Simulation summary

We ran PET-OMat-S (machine-learned potential) on ordered Zn1.5Mg1.5N2 (P2/m) and found that its enthalpy of formation is -0.34 eV/atom.
When HfTaMoC3 (P-3m1) (ordered P-3m1 structure with 33% unlike-atom pairs) is calculated with PBEsol, the enthalpy of formation is -0.57 eV/atom.
We ran RPBE on Ba2SrHf3O9 (P4/mmm) (remark: doubtful: it includes the strain energy of another functional's geometry) and found that its enthalpy of formation is -3.28 eV/atom.
When Hf2S2SeTe (P3m1) is calculated with rev-vdW-DF2, the enthalpy of formation is -1.22 eV/atom.
When ordered NiSe0.25Te0.75 (P-3m1) (ordered P-3m1 structure with 25% unlike-atom pairs) is calculated with PBE, the enthalpy of formation is -0.18 eV/atom.
We ran PBE+D3(BJ) on ZrSSe (R3m) and found that its enthalpy of formation is -1.36 eV/atom.
We ran PBE on Dy2Ni12P7 (P-6) and found that its enthalpy of formation is -0.78 eV/atom.
When BaFe2HfO6 (P4/mmm) is calculated with revTPSS (remark: doubtful: it includes the strain energy of another functional's geometry), the enthalpy of formation is -1.97 eV/atom.